Simulation summary

compound; symmetry; method; remark; mixing enthalpy with respect to Pnma HfO2 and Pnma ZrO2 [meV per atom]
ordered Hf0.75Zr0.25O2; Pm, monoclinic; LDA; doubtful: it includes the strain energy of another functional's geometry; 0.948